DFT results

crystal; symmetry; case; functional; remark; result
V2WSi2; P4/mbm; (100) surface plane, 16.1 Å film; N12; -; density of states within about 0.2 eV of the Fermi level 0.812 states/eV per atom
In3Al2AsSb4; Imm2; neutral Sb vacancy (site 3 of 4), 30-atom cell; r2SCAN+D4; doubtful: the moment doesn't fit the electron count, so bands are partly filled on this k-mesh; "net spin moment of the cell 0.629 μB; largest spin moment on one atom 0.089 μB"